Computed values

BeCN2 [I-4m2, No. 119], under 5 GPa pressure; HSE06 hybrid DFT; change in volume: -4.061 %
lithium thallium iodide (Li2TlI3) [P-4m2, No. 115], under 2 GPa pressure; r2SCAN meta-GGA; change in volume: -8.925 %
strontium zinc oxide (SrZnO2) [R-3m, No. 166], under 12 GPa pressure; HSE06 hybrid DFT; change in volume: -14.29 %
YbOCl [R-3m], at 4 GPa; r2SCAN+D3(BJ); change in volume: -6.745 %